First-principles data

crystal & space group & case & method & remark & a$_{iso}$(²⁷Al) [MHz] & axial part b of the aluminum-27 hyperfine interaction (A∥ = A$_{iso}$ + 2b) [MHz] \\
\hline
α-Al2O3 & R-3c & Hf on Al's site next to a vacancy of Al, charge -1, spin 1/2, about C1 symmetry, nucleus: Al with 6 O at 1.85 to 1.94 Å, 1.89 Å from the atom with the most spin & r2SCAN on HSE06 geometries & the isotropic part lacks core polarization & -18.8 & 0.88 \\
wurtzite AlN & P63mc & Y on Al's site next to Zr on Al's site, charge -1, spin 1, about Cs symmetry, nucleus: Al with 4 N at 1.83 to 1.90 Å, 3.2 Å from the atom with the most spin, mean of 2 alike & r2SCAN on HSE06 geometries & sensitive to the k-mesh; the isotropic part lacks core polarization & 14.7 & 0.88 \\